DFT results

We ran rev-vdW-DF2 on the band of the Ge-H stretch of GeH bonded to two Ge and two Si (one mode per cell) at the reacting site after the step GeH3* → GeH* + H2(g) (at two bonded surface atoms (Ge-GeH3 and Ge-H)) on otherwise H-passivated (110) surface of Si (1.3 nm² surface cell) (remark: the product may have lower forms) and found that its mean length of the stretching bonds is 1.560 Å. We ran r²SCAN+rVV10 on the band of the Si-O stretch of OH bonded to Si (mixed with the motion of the slab's own bonds; bend of OH bonded to Si; one mode per cell) at the reacting site after the step O-H* + O-SiCl3* → (O)2SiCl2* + HCl (earlier: SiCl4 binds at O-H and loses Cl as HCl) on amorphous SiO2 with 4.1 OH per nm² (1.5 nm² cell) (remark: one small patch, and a learned potential made the glass; the product may have lower forms) and found that its mean length of the stretching bonds is 1.600 Å, its Cartesian force constant between the bond's two atoms (along the bond) is 31.3 eV/Å² and its share of the named motion in the band is 49 %.